Calculated properties

Y5Sb3 (space group P63/mcm), -1% uniaxial strain along [1-100] | GGA-PBEsol | average DOS within approximately ±0.4 eV of the Fermi level 0.760 states/eV per atom | strain energy 1.012 meV per atom | tension-positive uniaxial stress -1.156 GPa